First-principles data

[DFT (PBEsol)] Cu (111) in Fm-3m, thickness t = 8.3 Å: vacuum work function = 4.89 eV; vs measured: work function 4.94 eV (single crystal, (111) face, clean surface)
[DFT (PBE)] wurtzite-derived Zn3WN4 (remark: doubtful: it includes the strain energy of another functional's geometry): ΔE_f = -0.24 eV atom⁻¹